When the decomposition step of surface-bound cyclic CH2CH2CH2CH2CH2CH2 to cyclic CH2CH2CH2CH2CH2CH plus adsorbed H on Mo(321) is calculated with harmonic transition-state theory on RPBE//rev-vdW-DF2, the log10 of the reverse rate coefficient in s⁻¹ per surface site at 300 °C, for unit coverages of the reacting species is 0.2 and the log₁₀ of the surface reaction probability per collision from the gas phase at 300 °C is -10.8.
We ran harmonic transition-state theory on RPBE//rev-vdW-DF2 on SiI3OCH(CH3)2_ads → SiI2OCH(CH3)2_ads + I_ads on silicon-terminated TiSi2(111) with the C54 structure and found that its log10 of the reverse rate coefficient in s⁻¹ per surface site at 300 °C, for unit coverages of the reacting species is 1.8 and its log₁₀ of the surface reaction probability per collision from the gas phase at 300 °C is -12.9.
We ran harmonic transition-state theory on optB88-vdW//rev-vdW-DF2 on the decomposition of adsorbed HCl to Cl and H adatoms on Si-terminated tetragonal-phase MoSi2(112) already carrying 14.5 O adatoms per square nanometer (periodic surface cell of 1.24 square nanometres) (remark: the same calculation in rev-vdW-DF2 missed its lab check on clean surfaces' barriers; the surface itself rearranges; the layer rearranges into a higher form than its reference, and a lower one may exist; the layer has a lower arrangement that the search missed; may include a further rebuilding of the surface) and found that its log10 of the reverse rate coefficient in s⁻¹ per surface site at 300 °C, for unit coverages of the reacting species is -3.9.
We ran harmonic transition-state theory on RPBE//rev-vdW-DF2 on the reaction Co(iPr-dad)2* → Co(iPr-dad)* + iPr-dad* on Al/Co-terminated CoAl(110) (iPr-dad: 1,4-diisopropyl-1,4-diazabutadiene) (remark: DFT didn't follow the whole path) and found that its log10 of the reverse rate coefficient in s⁻¹ per surface site at 300 °C, for unit coverages of the reacting species is -8.3 and its log₁₀ of the surface reaction probability per collision from the gas phase at 300 °C is -20.9.
We ran harmonic transition-state theory on rev-vdW-DF2 on RuO(C6H6)* dissociation into RuO* and C6H6* on Ru(10-15) (remark: this method missed its lab check on barriers) and found that its log10 of the reverse rate coefficient in s⁻¹ per surface site at 300 °C, for unit coverages of the reacting species is 7.0.